Calculated properties

Al₃NAs₂ (P3̄m1)
functional: PET-OMAD-S (machine-learned potential)
remark: without LO-TO splitting
highest optical phonon frequency at Γ: 402 cm-1

InAuO₂ (R3̄m), at the lattice parameters of AgInO₂
functional: PBEsol
remark: without LO-TO splitting
highest optical phonon frequency at Γ: 606 cm-1